First-principles data

Q: What does PBEsol on HSE06 geometries give for a Sr atom occupying a Hf lattice site neighboring a W atom occupying a Hf lattice site in monoclinic hafnia in P2₁/c, monoclinic (charge +1, spin 1/2, about C1 symmetry, nucleus: Hf with 7 O at 2.04 to 2.27 Å, 3.89 Å from the atom with the most spin) (remark: this charge is never the stable one; the isotropic part lacks core polarization)?
A: The Hf-177 isotropic HFCC is 2.56 MHz and the ¹⁷⁷Hf dipolar HFC A_dip (A∥ = A_iso + 2A_dip) is 3.20 MHz.

Q: What does DD-PBE0 on HSE06 geometries give for Hf on Si's site next to S on O's site in alpha-quartz SiO2 in P3221 (charge -1, spin 1/2, about C1 symmetry, nucleus: Hf with 3 O at 1.94 to 1.97 Å and 1 S at 2.42 Å, part of the defect and with the most spin) (remark: hardly checked against measurements for such a metal; this charge is never the stable one; the orbital term is left out, and may be large; the isotropic part lacks core polarization)?
A: The Hf-177 isotropic HFCC is 281 MHz and the ¹⁷⁷Hf dipolar HFC A_dip (A∥ = A_iso + 2A_dip) is 16.2 MHz.

Task: estimate the r2SCAN on HSE06 geometries result for Y on Hf's site next to Y on Hf's site in HfSiO4 in I41/amd (charge 0, spin 1, about C2h symmetry, nucleus: Hf with 8 O at 2.10 to 2.30 Å, 4.14 Å from the atom with the most spin, mean of 2 alike) (remark: the isotropic part lacks core polarization).
Answer: Hf-177 isotropic HFCC -1.19 MHz and ¹⁷⁷Hf dipolar HFC A_dip (A∥ = A_iso + 2A_dip) 0.12 MHz

Task: estimate the r2SCAN on HSE06 geometries result for a Sc atom occupying a Hf lattice site neighboring a vacant O site in HZO in Pc, monoclinic (polar orthorhombic phase, Hf and Zr in alternate (001) planes, charge 0, spin 1/2, on the O site with 2 Hf and 1 Zr at a mean 2.11 Å, about C1 symmetry, nucleus: Hf with 6 O at 2.02 to 2.22 Å, 3.61 Å from the atom with the most spin) (remark: the isotropic part lacks core polarization).
Answer: Hf-177 isotropic HFCC 60.2 MHz and ¹⁷⁷Hf dipolar HFC A_dip (A∥ = A_iso + 2A_dip) 7.81 MHz